α-TiPt, (100) surface, 11.6 Å thick / r2SCAN meta-GGA / electronic DOS in a window of about ±0.2 eV centered on the Fermi energy: 1.021 states/eV per atom
GaBAl2As2Sb2 (Cm, No. 8), (010) surface, 10.0 Å thick / PBE0@PBE / calculated bandgap energy: 1.91 eV
auricupride (AuCu3), (111) surface, 4.3 Å thick / DFT (PBE) / calculated bandgap energy: 0.00 eV [measured: bulk AuCu3 (Pm-3m): band gap 0 eV (a metal, no gap)]
half-Heusler yttrium platinum bismuthide / DFT (PBE) / formation enthalpy: -1.05 eV atom⁻¹
zinc monoarsenide (Pbca, No. 61), (010) surface, 11.0 Å thick / DFT (PBE) / specific surface energy: 0.46 J m-2
W3MoSe4Te4 (Pm, No. 6) / r2SCAN meta-GGA / calculated occupied-unoccupied gap: 0.000 eV
Bi2SbAsS4I4 (Pm) / PBE+D3 / calculated bandgap energy: 1.27 eV
CoAl2 (P-3m1), Ga substituting for Al, 25% Ga / DFT (PBEsol) / lattice constant a: 2.768 Å / lattice parameter c: 6.032 Å / average of the 3 shortest interatomic distances from the doping site: 2.444 Å / volumetric strain based on volume per atom: 0.211 %